Calculated properties

- V_O with 2 Al replacing 2 adjacent Hf near the a-HfO2/a-In2O3 interface, at a depth of 0.0 Å in amorphous HfO2 from interface 1: HSE06 (remark: one site in one model; shallow levels aren't counted; the defect moves or rebonds away from this site; a nearby site is lower; a lower state of another sort isn't counted) stable charge state at the VBM of amorphous In2O3 2 e, charge state of lowest formation energy at the conduction band minimum of amorphous In2O3 0.00 e